Computed values

[rev-vdW-DF2 on r²SCAN+rVV10 geometries] densified glassy SiO₂, reaction Si-O + H2 → Si-H + H-O of one molecule with one Si-O bond, at one 1.61 Å bond picked as typical, with the attacked Si bonded to 4 O, and the leaving O to 2 Si at an angle of 142° to the bond (remark: barely checked against measurements; the glass is a bond-switching model; probably about 0.2 eV too low, to judge by coupled cluster on molecules): transition-state energy (relative to the free gas and the empty glass) = 2.72 eV, activation barrier (from the molecule's lowest state beside the bond) = 2.63 eV
[PBE0-D3(BJ) on r²SCAN+rVV10 geometries] amorphous SiOCN with 11% H (modelled as Si40O40N18C10H14), reaction Si-N + CH3OH → Si-OCH3 + H-N of one molecule with one Si-N bond, lowest found in a search over such bonds (remark: barely checked against measurements; the glass is a bond-switching model; probably about 0.2 eV too low, to judge by coupled cluster on molecules; the attacked bond doesn't fully break): transition-state energy (relative to the free gas and the empty glass) = 0.12 eV